Simulation summary

Within r²SCAN, an O atom (bonded to 1 In, 2 Ga and 1 Zn; to 2 In and 1 Ga without the defect; 2.57 Å from the defect) at an O vacancy holding one H (charge -1; as H on metal; the missing O was bonded to 2 In and 1 Ga; nearest metals Zn at 1.5 Å, In at 1.9 Å, Zn at 2.1 Å, Zn at 2.6 Å and Ga at 3.0 Å) in a-InGaZnO4 obtained at a quenching rate of 270 K ps⁻¹ (remark: such values missed their lab check; a learned potential made the glass; metals trap two of the electrons, and in HSE06 such forms are almost never as stable as charge +1; includes a lasting rearrangement of the glass) is found to have a quadrupole coupling C_Q of ¹⁷O of -1.77 MHz and a field-gradient asymmetry η of 0.80.